amorphous MoO3 with 4.1 OH per nm² (a model of molybdenum's native oxide), carrying the product of O-H* + Ru(tmm)(CO)3 → O-Ru(CO)3(tmm·H)*, reaction Ru(CO)3(tmm·H)* + H2 → RuH(CO)3(tmm·H)* + H* (with that H on an atom that held the fragment), 1.46 nm² cell by optB88-vdW//r2SCAN+rVV10 (remark: not checked against measurements; a lower path may exist; one patch of a glass that a learned potential made; the path was followed in a higher electronic state) → surface reaction barrier starting from the adsorbed state 1.95 eV, transition-state energy relative to the separated reactants 1.74 eV
a-WO3 surface (4.1 OH nm⁻²) representing the native oxide of tungsten, reaction Ru(chd)(CO)3 → Ru(chd)(CO)2* + CO (Ru(chd)(CO)3 = tricarbonyl(1,3-cyclohexadiene)ruthenium), A = 1.46 nm² per cell by r2SCAN+rVV10 (remark: not checked against measurements; one patch of a glass that a learned potential made) → ΔEr for forming the adsorbed products from the non-interacting reactants 0.49 eV, ΔE_rxn (separated reactants → separated products) 0.75 eV, by-product desorption energy 0.26 eV
bare Ru(0001), reaction HfCp2Me2 → C12H15Hf* + H* (by C-H scission; HfCp2Me2 = bis(cyclopentadienyl)dimethylhafnium) at a full inhibitor layer of acetylacetone (enol) (bound by Hacac → C5H7O2* + ½ H2; 2.5 per nm²), less one molecule per cell,, 1.57 nm² cell, gas at 10 Pa by transition-state theory on optB88-vdW//r2SCAN+rVV10 (remark: not checked against measurements; assumes that the H is carried off; with estimated vibrations) → log10(net TOF / s⁻¹) at 150 °C, without competing reactions 0.6, log10(net TOF / s⁻¹) at 250 °C, without competing reactions 0.0, log10(net TOF / s⁻¹) at 350 °C, without competing reactions -0.6
NH2/H-terminated Si(100)-(2×1) (one of each per dimer, all NH2 on the same side of the dimer row), reaction [C4H9S]* + Hf(NMe2)4 → NMe2* + [C4H9S]Hf(NMe2)3 (Hf(NMe2)4 = tetrakis(dimethylamido)hafnium) at a full inhibitor layer of butanethiol (bound by BuSH + NH2* → C4H9S* + NH3; 3.4 per nm²), A = 1.18 nm² per cell by r2SCAN+rVV10 (remark: not checked against measurements) → transition-state energy relative to the separated reactants 1.49 eV, surface reaction barrier starting from the adsorbed state 2.14 eV, ΔEr for forming the adsorbed products from the non-interacting reactants -0.95 eV, ΔE_rxn (separated reactants → separated products) -0.01 eV
O-terminated TiN(111) with 1 ML O on the sites of the next N layer and H on 1/3 of the O atoms, (benzene)(1,3-cyclohexadiene)ruthenium adsorbed, A = 0.93 nm² per cell by RPBE//r2SCAN+rVV10 (remark: not checked against measurements) → adsorption energy for molecular (undissociated) adsorption, negative if favorable 0.19 eV
amorphous Al2O3 with 7.2 OH per nm², inhibitor layer of (3-aminopropyl)triethoxysilane (bound by APTES + H* → SiC7H18NO2* + C2H6O), 1.11 nm² cell by rev-vdW-DF2//r2SCAN+rVV10 (remark: r2SCAN+rVV10 missed its lab check on layers' densities and losses; one more molecule would fit; one patch of a glass that a learned potential made; the slab has a lower form) → coverage at saturation, defined by site exhaustion or by further molecules gaining over 0.9 eV less than the first 0.9 molecules per nm²
aminated m-HfO2(001) (3.8 μ-NH2 and 3.8 μ-OH per nm²), MoO2Cl2 adsorbed on a full inhibitor layer of aniline (bound by aniline + NH2* → C6H6N* + NH3; 3.8 per nm²), A = 1.06 nm² per cell by r2SCAN+rVV10 (remark: not checked against measurements; the slab has a lower form) → adsorption energy for molecular (undissociated) adsorption, negative if favorable -0.61 eV
rutile SnO2(110) terminated by 4.7 terminal and 4.7 bridging OH groups per nm², tricarbonyl(2,3-dimethylbutadiene)ruthenium adsorbed, A = 1.29 nm² per cell by r2SCAN+rVV10 (remark: sensitive to the slab's thickness) → shortest H_mol···H_surf contact 2.08 Å, q_Bader of the adsorbed molecule 0.02 e
bare Cu(111), reaction Cu(hfac)2 → Cu(hfac)* + hfac* (Cu(hfac)2 = bis(hexafluoroacetylacetonato)copper) at a full inhibitor layer of butanethiol (bound by BuSH → C4H9S* + ½ H2; 6.1 per nm²), 1.48 nm² cell, gas at 10 Pa by transition-state theory on rev-vdW-DF2//r2SCAN+rVV10 (remark: not checked against measurements; a surface atom is drawn up, over an unknown barrier; from a constrained structure, not a true saddle; with estimated vibrations) → log k (base 10, k in s⁻¹) for the surface reaction from the adsorbed state at 250 °C -6.8
bare Mo(110), reaction [C4H9S]* + Si(OH)(OtBu)3 → OH* + [C4H9S]Si(OtBu)3 (Si(OH)(OtBu)3 = tris(tert-butoxy)(hydroxy)silane) at a full inhibitor layer of butanethiol (bound by BuSH → C4H9S* + ½ H2; 5.9 per nm²), less one molecule per cell,, 1.54 nm² cell, gas at 10 Pa by transition-state theory on r2SCAN+rVV10 (remark: not checked against measurements; a surface atom is drawn up, over an unknown barrier; from a constrained structure, not a true saddle; the final products' energy is unknown; with estimated vibrations) → log10(net TOF / s⁻¹) at 150 °C, without competing reactions -87.5, log10(net TOF / s⁻¹) at 250 °C, without competing reactions -71.5, log10(net TOF / s⁻¹) at 350 °C, without competing reactions -60.5
bare W(110) slab, MoCl5 adsorbed on a full inhibitor layer of octylphosphonic acid (bound by OctPO3H2 → PC8H18O3* + ½ H2; 5.4 per nm²), A = 1.48 nm² per cell by optB88-vdW//r2SCAN+rVV10 (remark: not checked against measurements; the adsorbed precursor is ionized, so this holds only at about one per cell) → adsorption energy for molecular (undissociated) adsorption, negative if favorable -1.73 eV
bare Co(0001) slab, (1-ethyl-1,4-cyclohexadiene)(ethylbenzene)ruthenium adsorbed, A = 1.47 nm² per cell by transition-state theory on r2SCAN+rVV10 (remark: the adsorbed molecule has a nearly broken bond) → molecular desorption activation energy from the local Arrhenius slope at 250 °C 2.31 eV, log10 of the prefactor of molecular desorption in s⁻¹ at 250 °C 18.4, log10(k_des/s⁻¹) for molecular desorption at 150 °C -9.2, log10(k_des/s⁻¹) for molecular desorption at 250 °C -3.9, log10(k_des/s⁻¹) for molecular desorption at 350 °C -0.3, log10(k_des/s⁻¹) for molecular desorption at 450 °C 2.2